DFT results

beta-lead difluoride, (111) facet, slab thickness = 6.9 Å by DFT (LDA) => ionization potential 7.0 eV
SnGeSeTe in Pm, sheet, 2 layers by RPBE (remark: doubtful) => ionization potential 3.4 eV